| Formula | Space group | Theory | Exciton binding-energy-to-gap ratio (lowest singlet, smallest direct QP gap from G0W0) [%] |
|---|---|---|---|
| Li2B2Se5 | Cmcm, #63 | derived from G0W0 with the Bethe-Salpeter equation (from r2SCAN) and from G₀W₀@r2SCAN | 24.2 |
| GaSI | Pnnm, #58 | derived from G0W0 with the Bethe-Salpeter equation (from r2SCAN) and from G₀W₀@r2SCAN | 10.1 |
| BSe2 | P21/c | derived from G0W0 with the Bethe-Salpeter equation (from r2SCAN) and from G₀W₀@r2SCAN | 22.3 |
| GaTeCl | Pnnm | derived from the Wannier-Mott model (on r2SCAN's masses and permittivity) and from G₀W₀@r2SCAN | 2.3 |